Simulation summary

Within r²SCAN, Th$_{2}$CBiN (space group No. 67) is found to have a formation energy of -0.91 eV/atom.

cesium palladium fluoride (Cs$_{2}$PdF$_{4}$) (space group No. 12) was studied in r2SCAN+rVV10, where its formation energy equals -2.40 eV/atom.

Within r²SCAN, the Mg-Rh-Pt compound Mg$_{5}$Rh$_{2}$Pt (space group No. 123) is found to have a density of 6.56 g/cm³, a cohesive energy of 3.66 eV/atom and a states at Fermi level of 0.356 per eV per atom.

AgAuF4 (space group I4/mcm) was studied in r²SCAN, where its electronic permittivity by r2SCAN equals 3.21.

Within PBE, cesium gadolinium oxide (CsGdO$_{2}$) (space group No. 194) is found to have a largest atomic moment of 6.81 μB, a magnetisation of 0.00 T and a lead of parallel spins over the best other order of -7 meV per magnetic atom.

Within PBE, uranium osmium carbide (U$_{2}$OsC$_{2}$) (space group No. 139) is found to have a volume of 14.9 Å³/atom.

Within r²SCAN, europium yttrium beryllium silicide (Eu$_{2}$YBe$_{2}$Si$_{4}$) (space group No. 65) is found to have a density of 5.11 g/cm³, a cohesive energy of 4.43 eV/atom and a states at Fermi level of 0.62 per eV per atom.

thallium iron chloride (Tl$_{3}$Fe$_{2}$Cl$_{9}$) (space group No. 164) was studied in r2SCAN+U+rVV10, where its largest atomic moment equals 3.96 μB, its magnetisation equals 0.00 T and its lead of parallel spins over the best other order equals -76 meV per magnetic atom.